Computed values

According to HSE06, tetragonal IrNiCu (I4mm) (at 5 GPa) (remark: without LO-TO splitting) has a highest optical phonon frequency at Γ of 274 cm⁻¹.
At the PBEsol level, cubic LiZrCu4 (F-43m) (remark: without LO-TO splitting) shows a highest optical phonon frequency at Γ of 362 cm⁻¹.